Simulation summary

Task: estimate the SevenNet-l3i5 (machine-learned potential) result for MnFeCo3Ni3 (P-4m2).
Answer: lowest zone-center optical phonon frequency (negative if imaginary) 138.3 cm-1

Task: estimate the vdW-DF-C09 result for MgZn$_{2}$O$_{3}$ (I$\bar{4}$m2, tetragonal).
Answer: lowest zone-center optical phonon frequency (negative if imaginary) 110.0 cm-1

Task: estimate the LDA result for cubic diamond (C) (biaxial ε$_{∥}$ = -2%, (001) plane).
Answer: lowest zone-center optical phonon frequency (negative if imaginary) 1372 cm-1

Task: estimate the PBE+D3 result for InAlSb$_{2}$ (R3m, rhombohedral) (+6.75% [11$\bar{2}$0]/[0001] shear strain).
Answer: lowest zone-center optical phonon frequency (negative if imaginary) 38.23 cm-1

Q: What does EAM (force field) give for FeCoNi (Imm2, orthorhombic)?
A: The lowest zone-center optical phonon frequency (negative if imaginary) is 154.8 cm-1.

Task: estimate the PBE result for YGaAl₂N₄ (P3m1) (on the lattice of InGaAl2N4).
Answer: lowest zone-center optical phonon frequency (negative if imaginary) 63.49 cm-1, average high-frequency dielectric constant 5.903, orientationally averaged refractive index in the long-wavelength limit 2.429 and n$_{e}$ − n$_{o}$ -0.099

Task: estimate the PBEsol result for NiAl2 (I4/mmm).
Answer: lowest zone-center optical phonon frequency (negative if imaginary) 203.2 cm-1

Q: What does r2SCAN give for L10 MnGa (P4/mmm)?
A: The lowest zone-center optical phonon frequency (negative if imaginary) is 182.8 cm-1.

Task: estimate the GFN1-xTB (tight binding) result for a two-dimensional (2D) nanosheet of ZrSSe (under an in-plane biaxial strain of +0.5%).
Answer: lowest zone-center optical phonon frequency (negative if imaginary) 118.5 cm-1

Task: estimate the PBEsol result for ZrGeO$_{4}$ (Cmmm, orthorhombic) (under 1.5 GPa pressure).
Answer: lowest zone-center optical phonon frequency (negative if imaginary) 116.9 cm-1 and average high-frequency dielectric constant 4.917

Q: What does PBE give for TiRuIr$_{2}$O$_{8}$ (Pmmm, orthorhombic)?
A: The lowest zone-center optical phonon frequency (negative if imaginary) is -135.9 cm-1.

Task: estimate the PET-OMAD-S (machine-learned potential) result for Al$_{3}$AsSb$_{2}$ (P3m1, trigonal).
Answer: lowest zone-center optical phonon frequency (negative if imaginary) 33.45 cm-1